First-principles data

## amorphous indium-gallium oxide (1:5 In:Ga), O atom (bonded to 4 Ga; 2.64 Å from the defect) at interstitial H (charge -1; as H on metal; nearest metals Ga at 1.6 Å, Ga at 2.1 Å, In at 2.9 Å, Ga at 3.0 Å and Ga at 3.0 Å)
r2SCAN meta-GGA results
remark: such values missed their lab check; a learned potential made the glass; usually not the lowest form at this charge
quadrupole coupling C_Q of ¹⁷O: -1.81 MHz
field-gradient asymmetry η: 0.37